Computed values

DFT (PBEsol) run on BaAlGeH (P3m1), at 2 GPa finished: change in volume = -3.729 %
DFT (PBEsol) run on rock-salt NaCl (Fm-3m, no. 225) finished: mean electron mass = 0.39 electron masses
PBEsol on HSE06 bands+SOC run on rock-salt BaSe, P = 2 GPa finished: electron mobility at 300 K (mean over directions) = 46.84 cm²/(V s)
DFT (PBEsol) run on ZrTaSi2 (P4/mmm) finished: volume = 17.7 Å³ per atom